With r²SCAN+rVV10, at 0 K, by one route, we obtain for CaSn₂F₆ in P1 a spontaneous polarization Ps of 40.9 μC cm⁻².

With r²SCAN+rVV10, at 0 K, by one route, we obtain for Al₄CrO₅(OH)₅ in P2₁/m a spontaneous polarization Ps of 0.0 μC cm⁻².

With r²SCAN, at 0 K, by one route, we obtain for K₂GeCl₄F₂ in C2/m a spontaneous polarization Ps of 0.0 μC cm⁻².

With r²SCAN+rVV10, at 0 K, by one route, we obtain for TaO₂(OH) in Ima2 a spontaneous polarization Ps of 25.1 μC cm⁻².